Simulation summary

Task: estimate the DFT-HSE06 result for lead on the hafnium site in monoclinic HfO2 (net magnetization 1 μB (q = -1), 0 μB (q = -2)) (remark: one charge is never the lowest (negative U); the host also self-traps holes; such values missed their lab check).
Answer: emission bandwidth at 0 K for hole capture by a center of charge -2 0.54 eV

Q: What does DFT-r2SCAN give for phosphorus on the nitrogen site in beta-Si3N4 (N site with Si coordination number 3 and average bond distance 1.73 Å, supercell moment 1 μB for charge +1, 0 μB for charge 0, metastable atomic arrangement for charge 0) (remark: one charge is never the lowest (negative U); such values missed their lab check)?
A: The PL band width W(0 K) for electron capture by the +1 state is 0.60 eV and the emission bandwidth at 0 K for hole capture by a center of charge 0 is 0.55 eV.

Task: estimate the DFT-HSE06 result for Au on Ga's site in InGaZnO4 (P2/m) (with its cations ordered, net spin 0 μB at charge 0 and 1 μB at charge -1) (remark: such values missed their lab check).
Answer: emission bandwidth at 0 K for hole capture by a center of charge -1 0.40 eV

Task: estimate the HISS result for interstitial H in monoclinic ZrO2 (P21/c) (net spin 1 μB at charge 0 and 0 μB at charge -1, in a metastable form at charge 0) (remark: one charge is never the lowest (negative U); one vibration describes it poorly; the host also self-traps holes; such values missed their lab check).
Answer: emission bandwidth at 0 K for hole capture by a center of charge -1 0.63 eV

Task: estimate the DD-r2SCAN result for osmium on the gallium site in gallium nitride (GaN) (net magnetization 0 μB (q = +1), 1 μB (q = 0)) (remark: such values missed their lab check).
Answer: emission bandwidth at 0 K for hole capture by a center of charge 0 0.41 eV

Task: estimate the DD-r2SCAN result for niobium on the silicon site in alpha-quartz SiO2 (P3221) (net magnetization 1 μB (q = 0), 2 μB (q = -1)) (remark: such values missed their lab check).
Answer: PL band width W(0 K) for electron capture by the 0 state 0.63 eV and emission bandwidth at 0 K for hole capture by a center of charge -1 0.65 eV

Q: What does HISS give for a germanium-vacancy complex (V_Si–Ge_Si) in Si (net magnetization 0 μB (q = +2), 1 μB (q = +1)) (remark: such values missed their lab check)?
A: The PL band width W(0 K) for electron capture by the +2 state is 0.10 eV.

Task: estimate the DD-r2SCAN result for a vacancy of O in β-Ga2O3 (C2/m) (on the O site with 3 Ga neighbours at a mean 1.91 Å, net spin 1 μB at charge +1 and 0 μB at charge 0, in a metastable form at charge 0) (remark: one charge is never the lowest (negative U); the host also self-traps holes; such values missed their lab check).
Answer: emission bandwidth at 0 K for hole capture by a center of charge 0 0.54 eV